Calculated properties

Crystal & Space group & System & Theory & Remark & Result \\
\hline
Re8TaTiW4 & Amm2 & - & PBEsol & - & density of states within about 0.4 eV of the Fermi energy 0.776 states/eV per atom; alloy formation enthalpy from the I4mm parent compounds TiW2Re4 and TaW2Re4 -3.436 meV/atom \\
Ge2MoSi6W3 & C2/m & arsenic-on-silicon substitution (AsSi) (next to 3 Mo, 5 Si and 2 W), substituted fraction x = 1/18 & r2SCAN+D3(BJ)-ATM & - & density of states within about 0.4 eV of the Fermi energy 0.147 states/eV per atom \\
Fe3Pd2Pt & Pmmm & - & SOGGA & - & density of states within about 0.4 eV of the Fermi energy 0.788 states/eV per atom; degree of spin polarisation around EF -54.46 %; maximum site-projected spin moment 3.012 Bohr magnetons \\
TaWO4 & Cm & - & HSE12s & doubtful: the average over energy may be far from the value at the Fermi level itself, and can even change the other way & density of states within about 0.4 eV of the Fermi energy 0.255 states/eV per atom \\
GaRu2Sc4Sn & R-3m & arsenic-on-tin substitution (AsSn), substituted fraction x = 1/4 & PBEsol & - & density of states within about 0.4 eV of the Fermi energy 0.521 states/eV per atom \\
Cu2GeS3 & Imm2 & silicon-on-sulfur substitution (SiS) (next to 2 Cu and 2 Ge), substituted fraction x = 1/15 & r2SCAN & - & density of states within about 0.4 eV of the Fermi energy 0.240 states/eV per atom \\
FeSn2 & Fmmm & calcium-on-tin substitution (CaSn) (site 1 of 2), substituted fraction x = 1/24 & r2SCAN+rVV10 & - & density of states within about 0.4 eV of the Fermi energy 0.448 states/eV per atom; degree of spin polarisation around EF 0.53 %; M_tot per cell 0.594 Bohr magnetons; maximum site-projected spin moment 2.627 Bohr magnetons \\
GaPt12Sn3 & P4/mmm & palladium-on-platinum substitution (PdPt) (site 2 of 5), substituted fraction x = 1/24 & r2SCAN+rVV10+SOC & - & density of states within about 0.4 eV of the Fermi energy 0.369 states/eV per atom \\